Calculated properties

Task: estimate the LAK on r²SCAN geometries result for an O atom (bonded to 4 In; 2.89 Å from the defect) at an O vacancy holding two H (charge 0; as two H on metals; the missing O was bonded to 4 In; nearest metals In at 2.1 Å, In at 2.2 Å, In at 2.3 Å, In at 2.3 Å and In at 3.4 Å) in a-In–Ga–Zn–O with cation ratio In:Ga:Zn = 10:1:1 (remark: such values missed their lab check; a learned potential made the glass).
Answer: quadrupole coupling C_Q of ¹⁷O 1.27 MHz

Q: What does PBEsol + dilute-defect thermodynamics give for a Sc monovacancy (V(Sc)) in AlSc (Pm-3m, #221) (remark: not checked against measurements)?
A: The effective formation energy at low temperature (stoichiometric crystal) is 0.77 eV.

Task: estimate the HSE06 on r²SCAN geometries result for an O atom (bonded to 4 Zn at 1.89 to 1.98 Å) in amorphous Ga-Zn-O with Ga:Zn = 1:5 (sample 2, generated by quenching, no defect introduced) (remark: such values missed their lab check; a learned potential made the glass).
Answer: quadrupole coupling C_Q of ¹⁷O -1.66 MHz

Task: estimate the RPBE//rev-vdW-DF2 result for the CHCHCO* + O* → CCHCO* + OH* step on the (0001) surface of Co.
Answer: activation barrier from the separately adsorbed reactants 1.26 eV

Q: What does PBE0-D3(BJ)//ωB97X-D3(BJ) give for the gas-phase ion-pair formation e⁻ + SnMe(OMe)3 → Sn(OMe)3⁻ + CH3⁺ + e⁻ (remark: not checked against measurements)?
A: The thermochemical threshold energy at 0 K is 9.77 eV.

Task: estimate the PBEsol (partly with r²SCAN force constants) + T-matrix and Boltzmann transport result for interstitial Mg (Mg(i)) in Si (q = +2, defect density 1×10²⁰ cm⁻³, without phonon-carrier scattering) (remark: the same calculation in r2SCAN missed its lab check on dopants that give free carriers).
Answer: lattice thermal conductivity at 300 K (with only the defect's force-constant change, as if it had no mass) 103 W/(m K)

Task: estimate the LAK on r²SCAN geometries result for an O atom (bonded to 4 Zn; 3.88 Å from the defect) at interstitial H (charge -1; as H on metal; nearest metals Zn at 1.6 Å, Zn at 1.9 Å, In at 2.9 Å, Zn at 3.0 Å and Zn at 3.0 Å) in amorphous In-Zn-O with In:Zn = 1:3 (remark: such values missed their lab check; a learned potential made the glass; usually not the lowest form at this charge).
Answer: quadrupole coupling C_Q of ¹⁷O 2.68 MHz

Task: estimate the r²SCAN+rVV10 result for wurtzite Al0.67Sc0.33N with 18.8% Ca on the cation sublattice compensated by V_N on 6.25% of N sites (cell and ions relaxed to zero stress, single Al23Sc16Ca9N45 SQS cell).
Answer: mean Bader charge of Al 2.47 e, mean Bader charge of Sc 1.86 e, mean Bader charge of Ca 1.42 e and mean Bader charge of N -2.21 e

Q: What does r²SCAN + harmonic transition-state theory give for a regular Si-O bond near the interface of SiO2 on Si(001) (0.7 Å into the amorphous SiO2 from interface 1, total charge 0, reaction: among the atoms of Si-O + H2O, a step that breaks O-H and forms Si-O and O-H) (remark: one path at one site in one model; a more direct path may be much lower; only H's modes are counted; no tunnelling; not checked against measurements)?
A: The kinetic isotope effect on the reverse rate, hydrogen over deuterium (at 125 °C) is 3.3 and the kinetic isotope effect on the reverse rate, hydrogen over deuterium (at 400 °C) is 2.2.

Q: What does r²SCAN+rVV10//rev-vdW-DF2 give for MoCl5(ads) on Mo(110) (remark: the same calculation in rev-vdW-DF2 missed its lab check; some starts fell apart, so it may be short-lived)?
A: The adsorption energy (negative if bound) is -6.95 eV and the formation energy (against Mo(s), HCl(g) and H2(g)) is -7.72 eV.

Q: What does r²SCAN + T-matrix give for interstitial O (O(i)) in cubic AlP (neutral charge state) (remark: not checked against measurements; rough, as an atom is too loosely held to be harmonic; its structure depends on the supercell's size)?
A: The resonant phonon-scattering frequency is 0.46 THz.

Task: estimate the PBEsol result for chemical (antisite) disorder in AlOs (Pm-3m, #221) (chemical long-range order 0.00 on a scale from 0 for random to 1 for ordered) (remark: the lattice partly rebuilt itself on relaxing; a cell changed shape, which a film might not allow).
Answer: typical distance from Al to the nearest Al 2.66 Å, typical distance from Al to the nearest Os 2.57 Å and typical distance from Os to the nearest Os 2.65 Å

Task: estimate the B2GP-PLYP-D3(BJ)//ωB97X-D3(BJ) result for the gas-phase dissociative electron attachment e⁻ + Zn(allyl)Me → Zn(allyl) + CH3⁻ (remark: not checked against measurements).
Answer: thermochemical threshold energy at 0 K 3.00 eV

Q: What does r²SCAN+rVV10 give for the reaction O-H* + SiMe3(NHSiMe3) → O-SiMe3* + SiMe3(NH2) (SiMe3(NHSiMe3) = hexamethyldisilazane) on methylated amorphous SiO2 (a model of SiOCH), with 2.8 Si-CH3 and 1.4 OH per nm² (1.45 nm² cell) (remark: one patch of a glass that a learned potential made; the slab may have a lower form)?
A: The length of the new Si-O bond in the product is 1.66 Å.

Task: estimate the harmonic transition-state theory on rev-vdW-DF2 result for the reaction Rh(acac)(CO)2* → Rh(CH3C(O)CHC(CH2)O)(CO)2* + H* on Rh(111) precovered with 5.1 O per nm² (1.57 nm² cell, acac: acetylacetonate) (remark: this method missed its lab check on clean surfaces' barriers; may be too fast, as any rise to the separated fragments isn't counted).
Answer: log10 of the forward rate constant in s⁻¹ (200 °C) 9.1, log10 of the forward rate constant in s⁻¹ (300 °C) 9.6, log10 of the forward rate constant in s⁻¹ (400 °C) 10.0 and log10 of the reaction probability per collision from the gas (300 °C, if the layer doesn't block it) 0.0

Task: estimate the r²SCAN+rVV10 result for polar orthorhombic ZrO2 (No. 29) with Y on 12.5% of cation sites, filling adjacent cation planes perpendicular to the b axis one after another, and compensating vacancies on 3.12% of O sites (fully relaxed Zr28Y4O62 supercell) (remark: the polar phase is strongly distorted).
Answer: volume per cation site 34.46 Å³ and mean polar displacement of the anions from their fluorite sites 0.222 Å

Q: What does binary-encounter-Bethe (BEB) theory on Hartree-Fock orbitals with an ωB97M-V threshold give for gaseous Zr(iPr)(OMe)3 (name: isopropyltrimethoxozirconium) (remark: not checked against measurements; Hartree-Fock's electronic state may differ from DFT's)?
A: The total electron-impact ionization cross section at 8 eV is 0.0147 Å², the total electron-impact ionization cross section at 10 eV is 0.462 Å², the total electron-impact ionization cross section at 12 eV is 0.922 Å², the total electron-impact ionization cross section at 15 eV is 3.05 Å², the total electron-impact ionization cross section at 20 eV is 8.10 Å² and the total electron-impact ionization cross section at 30 eV is 16.1 Å².

Q: What does r²SCAN give for an O atom (bonded to 1 In and 2 Ga; 2.71 Å from the defect) at interstitial H (charge -1; as H on metal; nearest metals In at 1.8 Å, Ga at 2.1 Å, Ga at 2.6 Å, Ga at 2.8 Å and Ga at 2.8 Å) in a-InGaZnO4 obtained at a quenching rate of 3 K ps⁻¹ (remark: not checked against measurements; a learned potential made the glass; usually not the lowest form at this charge; includes a lasting rearrangement of the glass; without the cell's charged background, about 0.2 eV higher per unit of positive charge; with the core hole its sign may differ)?
A: The initial-state O 1s binding-energy shift (relative to its element's mean in the defect-free film) is 0.01 eV and the initial-state O 1s binding-energy shift (relative to the same atom without the defect) is -0.30 eV.

Task: estimate the ωB97X-D3(BJ) result for gaseous NHEt (name: ethylaminyl radical).
Answer: zero-point energy 2.130 eV

Task: estimate the r²SCAN+rVV10 result for magnesium- and hafnium-codoped wurtzite GaN, with 16.7% and 16.7% of cation sites occupied, respectively (cell and ions relaxed to zero stress, single Ga32Mg8Hf8N48 SQS cell) (remark: not checked against measurements).
Answer: longitudinal sound speed along c at open circuit 6.56 km/s

Task: estimate the ωB97M-V//r²SCAN+rVV10 result for the reaction Al* + F* + HNMe2(g) → Al(NMe2)* + HF(g) at a top Al atom (originally bonded to 5 F) on α-AlF3(01-12) at its fivefold site (1.92 nm² cell) (remark: not checked against measurements; a state may be metastable).
Answer: reaction energy of the ligand's uptake 1.13 eV

Task: estimate the PBEsol (partly with r²SCAN force constants) + T-matrix and Boltzmann transport result for substitutional Ga on the C site (Ga(C)) in 4H-SiC (4H, C(h) site, charge state +2, 3 unpaired electrons, free-carrier scattering neglected, defect concentration 1×10²⁰ cm⁻³, directionally averaged) (remark: the same calculation in r2SCAN missed its lab check on dopants that give free carriers; the defect's scattering is probably a little low; leaves out scattering by the defect's spin or reorientation; from a small supercell, whose images affect the defect strongly).
Answer: reduction of the lattice thermal conductivity at 300 K 64 % and added thermal resistivity at 300 K 4.1 m K/kW

Task: estimate the harmonic transition-state theory on optB88-vdW//rev-vdW-DF2 result for the reaction Ir(CH2CCH2)(CO)3* → Ir(CO)3* + CH2CCH2* on Ir(111) (remark: the same calculation in rev-vdW-DF2 missed its lab check on barriers; a lower path, on which other bonds change too, may exist).
Answer: log10 of the forward rate constant in s⁻¹ (200 °C) 4.0, log10 of the forward rate constant in s⁻¹ (300 °C) 5.6, log10 of the forward rate constant in s⁻¹ (400 °C) 6.8 and log10 of the backward rate constant in s⁻¹ (300 °C, per site at unit coverages) 3.2

Task: estimate the HSE06 result for a lattice vacancy (V(Ge)) in Ge (total spin moment of 2 μB in the -2 charge state and 1 μB in the -3 charge state) (remark: the spin is unsure; such energies were too low in their lab check).
Answer: vertical emission energy if radiative (electron capture at charge -2) 0.14 eV, vertical photoionization energy (electron release from charge -3) 0.25 eV, vertical emission energy if radiative (hole capture at charge -3) 0.54 eV and vertical photoionization energy (hole release from charge -2) 0.65 eV